crystal & space group & system & method & remark & result \\
\hline
Ba4Sn2RuO10 & I4/mmm & (001) surface & DFT-r2SCAN & on (001), O next to Ba, H to O & r2SCAN dissociative adsorption energy of H$_2$O (adjacent fragments) -0.83 eV \\
AlSi$_3$C$_3$N & P3m1 & (01-12) surface & DFT-r2SCAN & may be polar & surface energy γ 3.23 J/m^2 \\
TaMo2N4 & Pmma & - & DFT-r2SCAN & - & volume 11.1 Å³/atom \\
Ti$_2$PSe$_2$ & P6$_3$/mmc & - & DFT-r2SCAN & - & volume 19.9 Å³/atom \\
orthorhombic Sc$_2$W$_3$O$_{12}$ & - & H interstitial (H$_\text{i}$) & derived from HSE06, and from the study of a defect (r²SCAN, against HSE06's band edges) & - & H⁺ formation energy at the hydrogen donor level 2.06 eV \\
Li31MnO8SeCl15 & P4mm & - & PBE0 & - & E$_{form}$ -1.87 eV/atom \\
Li2Ge(OH)6 & P-3 & (10-10) surface & r²SCAN+rVV10 & - & surface energy γ 0.41 J/m^2 \\
Pt$_3$AgSn$_4$ & P6$_3$/mmc & H interstitial (H$_\text{i}$) & BEEF-vdW & in a cell of 16 atoms & binding energy (BE) of one additional H atom -0.87 eV; V(host + one H atom) − V(host) 4.9 Å3 \\
CaCuAl & P-6m2 & - & DFT-r2SCAN & - & volume 21.3 Å³/atom \\
triclinic Mg1 Si1 Te3 & P-1, #2 & - & DFT-PBEsol & - & volume 28.0 Å³/atom \\
KNbTe$_2$ & P6$_3$/mmc & (11-20) surface & DFT-r2SCAN & - & VBM depth below vacuum 3.64 eV \\
SeO$_2$ & Pbca & - & r²SCAN+rVV10 & - & magnetic moment per atom 0.00 μ_B/atom \\
HfZr$_2$Ni$_2$ & C2/m & (001) surface, without spin polarization & DFT-r2SCAN & - & vacuum work function 3.77 eV \\
KHf$_3$V$_8$O$_{24}$ & P1 & - & DFT-HSE06 & - & D$_{calc}$ 4.45 g/cm³; formation energy ΔE$_{cp}$ relative to the most competing phases 59 meV atom⁻¹ \\
CaLaAl3O7 & P21 & - & DFT-r2SCAN & - & G-modulus 56 GPa; E 145 GPa \\
ScTiN & R-3m & - & DFT-r2SCAN & - & E$_{form}$ -1.40 eV/atom \\
ZnAlON & P4$_1$ & Be atom occupying an Al lattice site (BeAl) & derived from HSE06, and from the study of a defect (r²SCAN, against HSE06's band edges, with one trapped carrier's self-interaction removed) & - & depth of the dopant acceptor level from the nearest band edge 1.10 eV \\
CaAl$_2$Si$_2$O$_7$(OH)$_2$·H$_2$O & Pna2$_1$ & - & DFT-HSE06 & - & calculated minimum direct band gap 7.13 eV \\
NaSrSbSe$_3$ & P1 & - & HISS & - & calculated HISS band gap 2.42 eV; calculated HISS minimum direct gap minus fundamental gap 0.05 eV \\
Mg5In4Ga4Se17 & I-4 & - & DFT-HSE06 & - & calculated band gap 2.36 eV \\
Rb$_3$BAs$_2$ & C2/c & - & r²SCAN+rVV10 & - & E$_{form}$ -0.44 eV/atom \\
V11Se16 & P-1 & (100) surface & DFT-PBEsol & - & vacuum work function 4.81 eV \\
Li$_2$Ni$_4$O$_5$ & P6$_3$mc & - & r²SCAN+U+rVV10 & - & largest atomic magnetic moment 1.67 μB; magnetization 0.00 T; lowest energy among non-FM spin configurations, referenced to FM -82 meV per magnetic atom \\
TiTa$_2$V$_2$O$_{10}$ & P-42$_1$m & - & DFT-HSE06 & - & calculated band gap 2.56 eV \\